Calculated properties

formula, symmetry, method, remark, ΔE_f [eV atom⁻¹]
BaSrTi₂O₆, No. 25, GGA-PBE, doubtful: it includes the strain energy of another functional's geometry, -3.1